According to PBE, a sheet of ordered WS0.5Se1.5 has a theoretical smallest direct gap of 1.695 eV.